When Te at the Cu(111)/β-Si<sub>3</sub>N<sub>4</sub>(0001) coincidence interface (1 solute per 0.50 nm², 9:1 surface unit cell match, twist angle 0°, Si<sub>3</sub>N<sub>4</sub> strain -0.3% and -0.3%) is calculated with r2SCAN (remark: not checked against measurements; an idealized interface, with no sites tried inside the Si3N4; the conductor would break within itself first; the fracture surfaces are metastable; holds only for this coverage, as the guest rebuilds the face; includes a transfer of charge that parted faces wouldn't have), the ΔE<sub>seg</sub> (free surface) for a solute moving from a bulk Cu substitutional site onto the Si<sub>3</sub>N<sub>4</sub> fracture surface, negative if bound is -2.06 eV.
When silicon at the Σ7 (111) twist boundary in face-centered cubic copper (1.16 nm² per solute atom) is calculated with r2SCAN (remark: not checked against measurements), the free surface segregation energy E<sub>seg</sub> (bulk Cu substitutional reference, most stable site on either fracture surface, exothermic negative) is -0.47 eV.